r²SCAN+rVV10 run on Ni(IO3)2·2H2O (Pbca) finished: total magnetic moment per atom = 0.0 μB per atom
r²SCAN+rVV10 run on monoclinic Rb2NbI4Cl2 (C2/m) finished: total magnetic moment per atom = 0.0 μB per atom
DFT-r2SCAN run on Ba2Ag3Ga (Imm2) finished: total magnetic moment per atom = 0.1 μB per atom
DFT-r2SCAN run on orthorhombic KBeMnS3 (Cmcm) finished: total magnetic moment per atom = 0.0 μB per atom